| Crystal | Symmetry | System | Theory | Remark | Result |
|---|---|---|---|---|---|
| (112)-oriented tetragonal La₂NiCuGa₆ surface | #99 | - | RPBE | - | barrier to splitting gaseous H2 in RPBE 0.07 eV; barrier to splitting adsorbed H2 in RPBE 0.14 eV; transition-state energy for splitting H2 in RPBE -0.07 eV; adsorption energy of whole H2 in RPBE -0.21 eV; energy of H2's fragments side by side in RPBE -0.52 eV |
| (112̄1)-oriented hexagonal MgPtIn surface | #189 | - | RPBE | on the PtIn side of (11−21), nearest to Pt | barrier to splitting gaseous H2 in RPBE 0.26 eV; transition-state energy for splitting H2 in RPBE 0.26 eV; energy of H2's fragments side by side in RPBE 0.04 eV |
| La2Pt2InSnGe2 | Immm | (001) surface | RPBE | on (001), next to La and Sn | barrier to splitting gaseous H2 in RPBE 0.30 eV; transition-state energy for splitting H2 in RPBE 0.30 eV; energy of H2's fragments side by side in RPBE 0.25 eV |
| (0001)-oriented trigonal Zr₄In₅N₃ surface | #164 | - | RPBE | - | barrier to splitting gaseous H2 in RPBE 1.86 eV; transition-state energy for splitting H2 in RPBE 1.86 eV; energy of H2's fragments side by side in RPBE 1.75 eV |
| (001)-oriented orthorhombic ZrPdAu surface | #63 | - | RPBE | - | barrier to splitting gaseous H2 in RPBE 0.42 eV; barrier to splitting adsorbed H2 in RPBE 0.50 eV; transition-state energy for splitting H2 in RPBE 0.42 eV; adsorption energy of whole H2 in RPBE -0.09 eV; energy of H2's fragments side by side in RPBE -0.17 eV |
| (100)-oriented rock-salt TiN surface | - | - | RPBE | - | barrier to splitting gaseous H2 in RPBE 1.04 eV; transition-state energy for splitting H2 in RPBE 1.04 eV; energy of H2's fragments side by side in RPBE 0.97 eV |
| (001)-oriented tetragonal TaSiAs surface | #129 | - | RPBE | on (001), nearest to As and Ta | barrier to splitting gaseous H2 in RPBE 1.21 eV; transition-state energy for splitting H2 in RPBE 1.21 eV; energy of H2's fragments side by side in RPBE 0.53 eV |
| (101)-oriented tetragonal UAu₄Zn₂ surface | #139 | - | RPBE | on (101), nearest to Au | barrier to splitting gaseous H2 in RPBE 0.36 eV; transition-state energy for splitting H2 in RPBE 0.36 eV; energy of H2's fragments side by side in RPBE -0.08 eV |
| (001)-oriented tetragonal Sm₂Cu₃Sn₆ surface | #107 | - | RPBE | - | barrier to splitting gaseous H2 in RPBE 0.89 eV; energy of H2's fragments side by side in RPBE 0.87 eV; transition-state energy for splitting H2 in RPBE 0.89 eV |
| TiNb6S8 | P2/m | (100) surface | RPBE | on (100), next to Nb | barrier to splitting gaseous H2 in RPBE 0.11 eV; transition-state energy for splitting H2 in RPBE 0.11 eV; energy of H2's fragments side by side in RPBE -0.19 eV |
| (101̄1)-oriented rhombohedral SmLu₂Pd₂ surface | #148 | - | RPBE | on (10−11), nearest to Sm | barrier to splitting gaseous H2 in RPBE 0.10 eV; transition-state energy for splitting H2 in RPBE 0.10 eV |
| (0001)-oriented rhombohedral NbVIn₂C surface | #160 | - | RPBE | - | barrier to splitting gaseous H2 in RPBE 1.08 eV; transition-state energy for splitting H2 in RPBE 1.08 eV; energy of H2's fragments side by side in RPBE 0.46 eV |
| (001)-oriented orthorhombic ZrAgAu surface | #63 | - | RPBE | - | barrier to splitting gaseous H2 in RPBE 0.41 eV; barrier to splitting adsorbed H2 in RPBE 0.60 eV; transition-state energy for splitting H2 in RPBE 0.41 eV; adsorption energy of whole H2 in RPBE -0.19 eV; energy of H2's fragments side by side in RPBE 0.09 eV |
| (112̄0)-oriented trigonal CoCuGa₃ surface | #156 | - | RPBE | - | barrier to splitting gaseous H2 in RPBE 0.21 eV; barrier to splitting adsorbed H2 in RPBE 0.08 eV; adsorption energy of whole H2 in RPBE -0.21 eV; energy of H2's fragments side by side in RPBE -0.28 eV |
| (100)-oriented monoclinic MoIrPd surface | #10 | - | RPBE | - | barrier to splitting gaseous H2 in RPBE 0.32 eV; transition-state energy for splitting H2 in RPBE 0.32 eV; energy of H2's fragments side by side in RPBE -0.41 eV |